Simulation summary

Calculations on the reaction Mo(CH2CHCH2)Cp(CO)2* → Mo(cyclo[CCHCHCHCH])(CH2CHCH2)(CO)2* + H* on Mo(110) precovered with 1.1 (Cp) per nm² (1.75 nm² cell) with RPBE//rev-vdW-DF2 (remark: it may split as it lands) yield a forward activation barrier from the adsorbed reactant of 1.20 eV.